DFT results

We ran r2SCAN+rVV10 on Sn2AgNaCl6 (#146) and found that its cell volume per atom is 28 Å^3/atom.
We ran r2SCAN+U on Nd2AlVO6 (P21/c) and found that its total mag. moment w/o 4f contribution is 0.00 μB per formula unit.
We ran r2SCAN+rVV10 on BeLi2I4 (#121) and found that its average Bader volume of Li is 4.1 Å^3, its average Bader volume of Be is 2.7 Å^3 and its average Bader volume of I is 55.2 Å^3.
We ran r2SCAN on Hf3Pd2Ga4 (C2/m) and found that its principal component of the electric field gradient at the palladium site is 4.14 ×10²¹ V/m², its EFG asymmetry (Pd) is 0.28, its Pd NQCC (absolute value) is 66.1 MHz and its highest-frequency Pd NQR line is 19.6 MHz.